Computed values

LaPd2GaSb [Pma2], 2 + 2 superlattice by optB88-vdW → formation energy per atom -0.8 eV/atom
ordered PtGe₀.₅Si₀.₅ [Pmc2₁] by rSCAN (remark: doubtful: it includes the strain energy of another functional's geometry) → formation energy per atom -0.5 eV/atom
DyLuPt₂Bi₂ [P4̄m2], (1,1) superlattice by SevenNet-l3i5 (machine-learned potential) → formation energy per atom -1.0 eV/atom
Fe2Co2PdPtNi2 [Pmmm], 1 + 1 superlattice by PET-OMat-S (machine-learned potential) → formation energy per atom -0.1 eV/atom
Li₂CuSb [F4̄3m] by DFT (PBE) → formation energy per atom -0.4 eV/atom
ordered Zr₀.₅Ti₀.₅S₂ [P3̄m1] by PBE+D3(BJ) → formation energy per atom -1.5 eV/atom
Mg3Zn3S4Se2 [R3], 1 + 1 superlattice by DFT (PBEsol) → formation energy per atom -1.1 eV/atom
TiSnSi₂Ge₄ [P4̄2m], (1,1) superlattice by DFT (PBE) → formation energy per atom 0.2 eV/atom